{"compound": "PH₃ on the 0.5 ML threefold-O (2×1) precovered W(110) surface", "system": "coverage 0.88 per nm², reacted: split into PH2 (on W) and H (on W), 1 P-H bond opened", "method": "rev-vdW-DF2", "remark": "not checked against measurements; other products may be lower", "energy of reactive adsorption from the gas phase, negative for exothermic adsorption [eV]": -1.74}
{"compound": "adsorbed MoCl₅ on a bare α-Al₂O₃ (0001) surface", "system": "coverage 0.73 per nm², reacted: split into MoCl4 (on Al and O) and Cl (on Al), 1 Mo-Cl bond opened", "method": "rev-vdW-DF2//r2SCAN+rVV10", "remark": "not checked against measurements; other products may be lower", "energy of reactive adsorption from the gas phase, negative for exothermic adsorption [eV]": -2.86}
{"compound": "Me2AlCl on bare Ru(101̄0)", "system": "coverage 1.09 per nm², reacted: split into AlCH3 (on Ru), CH3 (on Ru) and Cl (on Ru), 1 Al-C and 1 Al-Cl bonds opened", "method": "r2SCAN+rVV10", "remark": "this method missed its lab check; counts from the monomer, though the vapour can be largely dimers; other products may be lower", "energy of reactive adsorption from the gas phase, negative for exothermic adsorption [eV]": -3.81}
{"compound": "MoO2Cl2 adsorbed on bare rutile TiO2(110)", "system": "coverage 0.87 per nm², reacted: split into MoO2Cl (on O and Ti) and Cl (on Ti), 1 Mo-Cl bond opened", "method": "HSE06-D3//r2SCAN+rVV10", "remark": "not checked against measurements; depends on the slab's thickness; other products may be lower", "energy of reactive adsorption from the gas phase, negative for exothermic adsorption [eV]": -2.26}
{"compound": "AlMe2(OiPr) adsorbed on bare bixbyite In2O3(111)", "system": "coverage 0.56 per nm², reacted: split into AlC4H10O (on In and O) and CH3 (on O), 1 Al-C bond opened", "method": "rev-vdW-DF2//r2SCAN+rVV10", "remark": "not checked against measurements; electrons probably enter the slab's conduction band, so it's sensitive to the cell and method; counts from the monomer, though the vapour can be largely dimers; other products may be lower", "energy of reactive adsorption from the gas phase, negative for exothermic adsorption [eV]": -3.46}
{"compound": "SiH₃(NiPr₂) adsorbed on fluorinated β-Ga₂O₃(010) with 2.9 terminal and 8.7 bridging F per nm²", "system": "coverage 0.73 per nm², reacted: split into SiC6H16N (on F) and H (on Ga), 1 Si-H bond opened", "method": "HSE06-D3//r2SCAN+rVV10", "remark": "not checked against measurements; the surface is metastable, as it has a lower form; other products may be lower", "energy of reactive adsorption from the gas phase, negative for exothermic adsorption [eV]": -2.03}
{"compound": "BCl₃ adsorbed on the clean m-HfO₂(001) surface", "system": "coverage 0.95 per nm², reacted: split into BCl2 (on Hf and O) and Cl (on Hf), 1 B-Cl bond opened", "method": "RPBE-D3//r2SCAN+rVV10", "remark": "not checked against measurements; the surface is metastable, as it has a lower form; other products may be lower", "energy of reactive adsorption from the gas phase, negative for exothermic adsorption [eV]": -3.38}
{"compound": "HCl on unpassivated TiC(100)", "system": "coverage 0.82 per nm², reacted: split into Cl (on Ti) and H (on C), 1 Cl-H bond opened", "method": "vdW-DF2", "remark": "the same calculation in r2SCAN+rVV10 missed its lab check", "energy of reactive adsorption from the gas phase, negative for exothermic adsorption [eV]": -1.80}
{"compound": "CF₂ on p(2×2)-O/Ir(111), 0.25 ML O in fcc hollows", "system": "coverage 0.98 per nm², reacted: split into CF (on Ir and O) and F (on Ir), 1 C-F bond opened", "method": "r2SCAN+rVV10", "remark": "not checked against measurements; other products may be lower", "energy of reactive adsorption from the gas phase, negative for exothermic adsorption [eV]": -3.62}
{"compound": "HfCl4 adsorbed on hydroxylated bixbyite Y2O3(111), with 3.1 bridging OH per nm²", "system": "coverage 0.52 per nm², reacted: split into HfCl3 (on O and Y) and Cl (on Y), 1 Hf-Cl bond opened", "method": "rev-vdW-DF2//r2SCAN+rVV10", "remark": "not checked against measurements; other products may be lower", "energy of reactive adsorption from the gas phase, negative for exothermic adsorption [eV]": -4.74}
{"compound": "Zr(NMe2)4 adsorbed on hydroxylated wurtzite ZnO(10-10), with 3.0 terminal OH, 3.0 bridging OH and 3.0 H2O per nm²", "system": "coverage 0.75 per nm², reacted: ZrC8H25N4 (with H from the surface, on O), 1 C-H bond opened and 1 N-H bond formed", "method": "RPBE-D3//r2SCAN+rVV10", "remark": "not checked against measurements; other products may be lower", "energy of reactive adsorption from the gas phase, negative for exothermic adsorption [eV]": -2.11}
{"compound": "TiCl₄ on unpassivated IrO₂(110)", "system": "coverage 0.83 per nm², reacted: split into TiCl3 (on Ir and O) and Cl (on Ir), 1 Ti-Cl bond opened", "method": "r2SCAN+rVV10", "remark": "this method missed its lab check; the thin slab distorts; other products may be lower", "energy of reactive adsorption from the gas phase, negative for exothermic adsorption [eV]": -5.59}
{"compound": "AlEt3 adsorbed on amorphous SiO2 with 4.1 Si-CH3 per nm²", "system": "coverage 0.69 per nm², reacted: split into AlC4H10 (on O) and C2H5 (on Si), 1 Al-C bond opened", "method": "RPBE-D3//r2SCAN+rVV10", "remark": "not checked against measurements; one small patch, and a learned potential made the glass; counts from the monomer, though the vapour can be largely dimers; other products may be lower", "energy of reactive adsorption from the gas phase, negative for exothermic adsorption [eV]": -1.81}
{"compound": "AlMe3 adsorbed on β-Si3N4(0001) with 6.0 Cl and 6.0 NH per nm²", "system": "coverage 0.67 per nm², reacted: split into AlC2H6Cl (with Cl from the surface, unbound) and CH3 (on Si), 1 Al-C bond opened", "method": "ωB97M-V//r2SCAN+rVV10", "remark": "not checked against measurements; counts from the monomer, though the vapour can be largely dimers; other products may be lower", "energy of reactive adsorption from the gas phase, negative for exothermic adsorption [eV]": -1.32}
{"compound": "H₂O₂ on the unpassivated, Ti-terminated (111) surface of TiN", "system": "coverage 1.08 per nm², reacted: split into 2 × OH (on Ti), 1 O-O bond opened", "method": "rev-vdW-DF2", "remark": "the same calculation in r2SCAN+rVV10 missed its lab check; may include a change of the slab's magnetic state", "energy of reactive adsorption from the gas phase, negative for exothermic adsorption [eV]": -8.83}
{"compound": "AlMe2Cl on clean GaN(101̄0)", "system": "coverage 1.01 per nm², reacted: split into AlCH3Cl (on Ga and N) and CH3 (on Ga), 1 Al-C bond opened", "method": "rev-vdW-DF2//r2SCAN+rVV10", "remark": "not checked against measurements; counts from the monomer, though the vapour can be largely dimers; other products may be lower", "energy of reactive adsorption from the gas phase, negative for exothermic adsorption [eV]": -3.28}
{"compound": "XeF₂ adsorbed on H-terminated Si(100)-(2×1) with one H per dimer atom", "system": "coverage 0.85 per nm², reacted: split into Xe (unbound) and 2 × F (on Si), 2 Xe-F bonds opened", "method": "HSE06-D3//r2SCAN+rVV10", "remark": "not checked against measurements; other products may be lower", "energy of reactive adsorption from the gas phase, negative for exothermic adsorption [eV]": -6.64}
{"compound": "HF + bare rutile GeO₂(110) system", "system": "coverage 0.93 per nm², reacted: split into F (on Ge) and H (on O), 1 F-H bond opened", "method": "RPBE-D3//r2SCAN+rVV10", "remark": "not checked against measurements; depends on the slab's thickness", "energy of reactive adsorption from the gas phase, negative for exothermic adsorption [eV]": -1.44}
{"compound": "SiMe2(NMe2)2 adsorbed on bare Ti(0001)", "system": "coverage 0.84 per nm², reacted: split into SiC4H10N (on Ti), 2 × H (on Ti) and C2H6N (on Ti), 1 Si-N and 2 C-H bonds opened", "method": "r2SCAN+rVV10", "remark": "this method missed its lab check; the slab's magnetism is unchecked; the slab's magnetism is probably much exaggerated; other products may be lower", "energy of reactive adsorption from the gas phase, negative for exothermic adsorption [eV]": -4.12}
{"compound": "CF2 adsorbed on AlN(0001), with NH2 on three in four of the top Al atoms and NH3 on the rest", "system": "coverage 1.00 per nm², reacted: CHF2 (with H from the surface, on N)", "method": "rev-vdW-DF2//r2SCAN+rVV10", "remark": "not checked against measurements; the slab has an unscreened polarization field; other products may be lower", "energy of reactive adsorption from the gas phase, negative for exothermic adsorption [eV]": -2.71}
{"compound": "F₂ adsorbed on the clean m-ZrO₂(1̄11) surface", "system": "coverage 0.75 per nm², reacted: split into 2 × F (on Zr), 1 F-F bond opened", "method": "ωB97M-V//r2SCAN+rVV10", "remark": "not checked against measurements", "energy of reactive adsorption from the gas phase, negative for exothermic adsorption [eV]": -4.38}
{"compound": "CF3 adsorbed on bare NiSi(010), in the setting Pnma, whose b is the shortest axis", "system": "coverage 0.89 per nm², reacted: split into CF2 (on Si) and F (on Si), 1 C-F bond opened", "method": "vdW-DF2", "remark": "not checked against measurements; the thin slab distorts; the surface is metastable, as it has a lower form; other products may be lower", "energy of reactive adsorption from the gas phase, negative for exothermic adsorption [eV]": -3.87}
{"compound": "AlMe2Cl adsorbed on InP(100)-(2×2), ending in P dimers with one H each", "system": "coverage 0.72 per nm², reacted: split into AlCH3Cl (on P) and CH3 (on P), 1 Al-C bond opened", "method": "ωB97M-V//r2SCAN+rVV10", "remark": "not checked against measurements; counts from the monomer, though the vapour can be largely dimers; other products may be lower", "energy of reactive adsorption from the gas phase, negative for exothermic adsorption [eV]": -2.19}
{"compound": "atomic N adsorbed on hydroxylated rutile SnO2(110), with 4.7 terminal OH and 4.7 bridging OH per nm²", "system": "coverage 0.78 per nm², reacted: NO (with O from the surface, on Sn)", "method": "rev-vdW-DF2//r2SCAN+rVV10", "remark": "not checked against measurements; depends on the slab's thickness; other products may be lower", "energy of reactive adsorption from the gas phase, negative for exothermic adsorption [eV]": -2.06}